Calculated properties

1. monoclinic ZrO2 in P21/c, C on O's site next to Cl on O's site, charge +3, at a 3-fold site of O, C1 symmetry: RPBE at r2SCAN's lattice shortest C–O bond length at the defect 1.448 Å